Simulation summary

[r2SCAN+U, at the ground state's structure] monticellite (calcium magnesium orthosilicate), site: Mg: Eu²⁺ 5d level depth below the CBM (est.) = 0.69 eV
[PBE] V9Pt in P4/mmm: calculated band gap E_g = 0.00 eV
[PBEsol] Ir/Ni2/Co2/Ir1/Au1 multilayer under −1% strain: strain energy per unit area of the magnetic layer and its cap = 2.49 J m-2
[r²SCAN] B2 MgPr: formation enthalpy = -0.13 eV/atom [experimental value: formation enthalpy = -34.3 kJ/mol]